Q: What does r2SCAN-D4//ωB97X-D3(BJ) give for the reactant complex of the gas-phase protolysis MnCp2 + CH3C(O)OH → Mn(CH3C(O)O)Cp + CpH (sextet) (remark: not checked against measurements; a ground state's spin is unsure)?
A: The relative enthalpy ΔH at 298 K (isolated reactants taken as zero) is -36.7 kJ mol⁻¹.

Q: What does PBE0-D3(BJ)//ωB97X-D3(BJ) give for the product complex of the gas-phase reaction CoCp2 + C6H5OH → Co(OC6H5)Cp + CpH (doublet; second reactant: a molecular model of a phenolic hydroxyl; surface modeled: an oxidised carbon mask, or a resist) (remark: not checked against measurements)?
A: The relative enthalpy ΔH at 298 K (isolated reactants taken as zero) is 28.7 kJ mol⁻¹.